DFT results

compound; space group; functional; elastic constant (C46) [GPa]
Hf3Ni2Pt2As4; Pm; r²SCAN; 8.5